{"compound": "PdAg3", "space_group": "Pm-3m", "method": "isotropic Eliashberg theory in PBEsol", "isotropic Eliashberg Tc [K]": 0.0}